DFT results

Q: What does HSE06 ΔSCF on r2SCAN+rVV10 geometries give for a C atom (in C9H17HfN2O3; bonded to H, 2 C and Hf; one of 5 alike) of the adsorbed product of the step O-Hf(C5H5)(NMe2)2* + O3 → O-Hf(C5H5)(NMe2)(NMeCH2-OOOH)* (earlier: HfCp(NMe2)3 binds at O-H and loses NMe2 as HNMe2) on monoclinic HfO2(-111) hydroxylated to 2.3 bridged and 2.3 terminal OH groups/nm² (0.76 nm⁻² coverage) (remark: not checked against measurements; the product may have lower forms)?
A: The C 1s ΔBE relative to C bound to H, 2 C and Hf in gaseous CpHf[N(CH3)2]3 is -0.22 eV.

Q: What does PBEsol ΔSCF on r2SCAN+rVV10 geometries give for a C atom (bonded to 3 H and C; one of 4 alike) of intact adsorbed Ti(OEt)4 on low-cristobalite SiO2 (101) facet terminated by single silanols at 4.9/nm² (0.61 nm⁻² coverage) (remark: not checked against measurements)?
A: The core-level C 1s binding-energy shift (relative to C bonded to 3 H and C in gaseous Ti(OEt)4) is -0.46 eV.

Task: estimate the RPBE ΔSCF on r2SCAN+rVV10 geometries result for a C atom (in C5CrO5; bonded to O and Cr; one of 3 alike) of reacted Cr(CO)6 (split into C5CrO5 (on Ru) and CO (on Ru)) on Ru(0001), with a quarter layer of O in hcp hollows (2×2) (coverage 0.99 per nm²) (remark: not checked against measurements; other products may be lower).
Answer: XPS chemical shift of C 1s vs. C bonded to O and Cr in the free Cr(CO)6 molecule, corrected by adding the adsorbate-free surface's work function -2.58 eV

Task: estimate the PBEsol ΔSCF on r2SCAN+rVV10 geometries result for a C atom (in C2H6Al; bonded to 3 H and Al) of reacted AlMe2Cl (split into C2H6Al (on Al and O) and Cl (on Al)) on bare amorphous Al2O3 substrate (0.90 nm⁻² coverage) (remark: not checked against measurements; one small patch, and a learned potential made the glass; other products may be lower).
Answer: chemical shift of the carbon 1s binding energy relative to carbon bound to 3 H and Al in vapour-phase dimethylaluminium chloride -0.34 eV